Computed values

Calculations on Au$_3$Ni$_2$In (P$\bar{6}$m2) with PBEsol+DMFT yield a maximum dynamically screened moment of a d shell in the paramagnetic state of 0.214 μB, a largest instantaneous d-shell moment m$_{inst}$ of 0.995 μB and a m*/m$_{band}$ of 1.733. Calculations on MnRuNiAl (F$\bar{4}$3m) with PBEsol+DMFT yield a maximum dynamically screened moment of a d shell in the paramagnetic state of 3.342 μB and a largest instantaneous d-shell moment m$_{inst}$ of 3.553 μB. Calculations on NiAuSn$_4$ (P4/mmm) with PBEsol+DMFT yield a maximum dynamically screened moment of a d shell in the paramagnetic state of 0.053 μB, a largest instantaneous d-shell moment m$_{inst}$ of 0.952 μB and a m*/m$_{band}$ of 1.074. With PBEsol+DMFT, we obtain for RuO$_2$ (P4$_2$/mnm) (applied [100]–[001] shear of +2.25%) a maximum dynamically screened moment of a d shell in the paramagnetic state of 0.680 μB, a largest instantaneous d-shell moment m$_{inst}$ of 1.672 μB and a m*/m$_{band}$ of 1.715. With PBEsol+DMFT, we obtain for C15 ZrCo$_2$ (Fd$\bar{3}$m) (-1.6% axial strain in the [001] direction) a maximum dynamically screened moment of a d shell in the paramagnetic state of 0.237 μB, a largest instantaneous d-shell moment m$_{inst}$ of 1.479 μB and a m*/m$_{band}$ of 1.417. Calculations on L10 VIr (P4/mmm) (biaxially strained by -0.5% in the (100) plane) with PBEsol+DMFT yield a maximum dynamically screened moment of a d shell in the paramagnetic state of 0.292 μB, a largest instantaneous d-shell moment m$_{inst}$ of 1.863 μB and a m*/m$_{band}$ of 1.262. With PBEsol+DMFT, we obtain for Rb$_2$VF$_4$ (I4/mmm) (+1% biaxial strain parallel to (001), zero out-of-plane strain) a maximum dynamically screened moment of a d shell in the paramagnetic state of 2.982 μB and a largest instantaneous d-shell moment m$_{inst}$ of 3.013 μB. With PBEsol+DMFT, we obtain for CrPdNi$_4$ (F$\bar{4}$3m) (remark: not the ground state) a maximum dynamically screened moment of a d shell in the paramagnetic state of 4.149 μB and a largest instantaneous d-shell moment m$_{inst}$ of 4.268 μB. Calculations on Sc$_4$HfTiIn$_6$ (I4/mmm) (biaxially strained by +2.25% in the (001) plane) with PBEsol+DMFT yield a maximum dynamically screened moment of a d shell in the paramagnetic state of 0.525 μB, a largest instantaneous d-shell moment m$_{inst}$ of 1.695 μB and a m*/m$_{band}$ of 1.102. With PBEsol+DMFT, we obtain for LaTi$_2$CoIr (Cmcm) a maximum dynamically screened moment of a d shell in the paramagnetic state of 0.129 μB, a largest instantaneous d-shell moment m$_{inst}$ of 1.609 μB and a m*/m$_{band}$ of 1.136. Calculations on antiperovskite Ti$_3$AlN with PBEsol+DMFT yield a maximum dynamically screened moment of a d shell in the paramagnetic state of 0.206 μB, a largest instantaneous d-shell moment m$_{inst}$ of 1.607 μB and a m*/m$_{band}$ of 1.250. With PBEsol+DMFT, we obtain for ordered TiSi$_{0.5}$Ge$_{0.5}$ (Cmmm) a maximum dynamically screened moment of a d shell in the paramagnetic state of 0.136 μB, a largest instantaneous d-shell moment m$_{inst}$ of 1.610 μB and a m*/m$_{band}$ of 1.151. With PBEsol+DMFT, we obtain for ScZrNi$_2$ (Fm$\bar{3}$m) a maximum dynamically screened moment of a d shell in the paramagnetic state of 0.069 μB, a largest instantaneous d-shell moment m$_{inst}$ of 1.034 μB and a m*/m$_{band}$ of 1.157. Calculations on VWC (P31m) with PBEsol+DMFT yield a maximum dynamically screened moment of a d shell in the paramagnetic state of 0.139 μB, a largest instantaneous d-shell moment m$_{inst}$ of 1.775 μB and a m*/m$_{band}$ of 1.144. With PBEsol+DMFT, we obtain for MgTiRuIr (F$\bar{4}$3m) (biaxially strained by -2% in the (111) plane) a maximum dynamically screened moment of a d shell in the paramagnetic state of 0.078 μB, a largest instantaneous d-shell moment m$_{inst}$ of 1.547 μB and a m*/m$_{band}$ of 1.092. Calculations on Cd$_3$Pt$_6$CoNi$_2$ (C2/m) with PBEsol+DMFT yield a maximum dynamically screened moment of a d shell in the paramagnetic state of 1.818 μB and a largest instantaneous d-shell moment m$_{inst}$ of 1.984 μB. With PBEsol+DMFT, we obtain for TiTaMo$_2$O$_6$ (R3) (with the lattice vectors of TiVMo$_2$O$_6$) a maximum dynamically screened moment of a d shell in the paramagnetic state of 1.470 μB and a largest instantaneous d-shell moment m$_{inst}$ of 2.054 μB. With PBEsol+DMFT, we obtain for Ti$_4$CN$_3$ (Pmmm) (with the lattice vectors of Zr$_4$CN$_3$) a maximum dynamically screened moment of a d shell in the paramagnetic state of 0.181 μB, a largest instantaneous d-shell moment m$_{inst}$ of 1.456 μB and a m*/m$_{band}$ of 1.254. With PBEsol+DMFT, we obtain for CrSi2 (Fddd) (+1% biaxial strain in the (001) plane) a maximum dynamically screened moment of a d shell in the paramagnetic state of 0.010 μB and a largest instantaneous d-shell moment m$_{inst}$ of 1.823 μB. Calculations on Mo$_2$Fe (P$\bar{3}$m1) (at p = 2.5 GPa) with PBEsol+DMFT yield a maximum dynamically screened moment of a d shell in the paramagnetic state of 1.726 μB and a largest instantaneous d-shell moment m$_{inst}$ of 2.277 μB. With PBEsol+DMFT, we obtain for Hf$_2$CoN (Cmcm) a maximum dynamically screened moment of a d shell in the paramagnetic state of 0.288 μB, a largest instantaneous d-shell moment m$_{inst}$ of 1.456 μB and a m*/m$_{band}$ of 1.292. Calculations on Mg2RhIn3 (R-3m) with PBEsol+DMFT yield a maximum dynamically screened moment of a d shell in the paramagnetic state of 0.041 μB, a largest instantaneous d-shell moment m$_{inst}$ of 1.077 μB and a m*/m$_{band}$ of 1.038. Calculations on K$_2$SrCdNiS$_4$ (Cm) with PBEsol+DMFT yield a maximum dynamically screened moment of a d shell in the paramagnetic state of 0.984 μB, a largest instantaneous d-shell moment m$_{inst}$ of 1.252 μB and a m*/m$_{band}$ of 2.823. Calculations on gamma′-NbCo$_3$ with PBEsol+DMFT yield a maximum dynamically screened moment of a d shell in the paramagnetic state of 0.229 μB, a largest instantaneous d-shell moment m$_{inst}$ of 1.729 μB and a m*/m$_{band}$ of 1.509.